formula & case & functional & remark & log10 of the site-normalised net rate (s⁻¹) at 150 °C, parallel reactions not considered & log10 of the site-normalised net rate (s⁻¹) at 250 °C, parallel reactions not considered & log10 of the site-normalised net rate (s⁻¹) at 350 °C, parallel reactions not considered \\
\hline
amorphous SiO2 surface bearing 4.1 OH groups per nm² & reaction [CH3O3S]* + Ru(tmm)(CO)3 → [CH3O3S]Ru(tmm)(CO)2* + CO (Ru(tmm)(CO)3 = tricarbonyl(trimethylenemethane)ruthenium) at a full inhibitor layer of methanesulfonic acid (bound by MeSO3H + OH* → CH3SO3* + H2O; 3.4 per nm²), less one molecule per cell,, 1.45 nm² surface unit cell, gas-phase pressure of 10 Pa & transition-state theory on optB88-vdW//r2SCAN+rVV10 & not checked against measurements; an unconfirmed saddle; one patch of a glass that a learned potential made; the slab has a lower form; with estimated vibrations & -13.3 & -11.1 & -9.6 \\